Calculated properties

Within r²SCAN+rVV10, the reaction C4H4N* + H2 → pyrrole + H* at a full inhibitor layer of pyrrole (bound by pyrrole + OH* → C4H4N* + H2O; 2.7 per nm²) on amorphous Al2O3 with 7.2 OH/nm² (slab cell with a surface area of 1.11 nm²) (remark: one patch of a glass that a learned potential made; the slab has a lower form) is found to have a QTAIM charge of the reacting Al atom at the transition state of 2.58 e and a QTAIM charge of the reacting N atom at the transition state of -1.39 e.